Lu$_2$Sr$_2$O$_5$ in P4/mmm | DFT-PBEsol | cell volume per atom: 15.7 Å^3/atom
Ga$_2$In$_3$AsSb$_4$ in Imm2 | r²SCAN+D3(BJ) | cell volume per atom: 30.8 Å^3/atom
Al$_3$Mn$_3$SiGe$_2$ in Aem2 | MACE-MPA-0 (machine-learned potential) | cell volume per atom: 12.6 Å^3/atom
MgGeN$_2$ in R$\bar{3}$m | DFT-r2SCAN | elastic constant C$_{13}$: 53.04 GPa | elastic constant C$_{33}$: 465.9 GPa | elastic constant C$_{44}$: 139.1 GPa | Poisson's ratio ν$_H$ in the Hill approximation: 0.191 | aggregate compressional wave velocity V$_P$: 8.784 km s⁻¹ | transverse wave speed c$_T$ in a polycrystalline solid: 5.427 km s⁻¹
Ga2AlP3 in Cm, +1% biaxial strain in the (010) plane | WC | conduction-band effective mass: 0.28 mₑ
AlGaN$_2$ in Pca2$_1$ | DFT-PBEsol | directionally averaged hole effective mass (harmonic mean): 0.614 mₑ
TiHfO$_4$ in I$\bar{4}$m2 | DFT-HSE06 | theoretical density: 6.399 g/cm^3 | nearest-neighbor distance averaged over all atoms: 1.974 Å | unit-cell edge length a: 3.871 Å [measured: TiHfO4 (Pbcn): density = 7.21 g/cm³]
Cu2Zn2F7 in C2/m | DFT-PBEsol | total magnetic moment per atom: 0.09 μ_B/atom
Pt$_{12}$CuMnTa$_2$ in I4/mmm, +1% (001) biaxial strain | PET-OMat-S (machine-learned potential) | strain energy: 2.537 meV per atom | mean in-plane stress σ$_∥$ (positive = tensile): 2.578 GPa
Cs3RbCl4 in Im-3m | DFT-PBEsol (remark: without LO-TO splitting) | highest phonon wavenumber at q = 0 (without LO–TO splitting): 125 cm-1
Ge$_6$Si$_3$C in R3m | DFT-r2SCAN | cell volume per atom: 19.8 Å^3/atom
C4Cl4S3 in P-1, at 1 GPa | HSE06+D3 | conduction-band effective mass: 1.33 mₑ
fergusonite NbGdO$_4$, ε_[010] = -1%, uniaxial | PBE0 | total magnetic moment per atom: 1.17 μ_B/atom
GaHf$_3$C in Pm$\bar{3}$m | PET-OMat-S (machine-learned potential) | B$_0$: 144 GPa
CsBrCl2 in P63/mmc, +3% biaxial strain in the (0001) plane | vdW-DF | conduction-band effective mass: 2.76 mₑ
CrRuP in Pnma, +2.4% biaxial strain in the (001) plane, other dimensions held | DFT-r2SCAN (remark: doubtful: the gap is so narrow that the bands may be crossed or inverted) | theoretical E$_g$^dir: 0.188 eV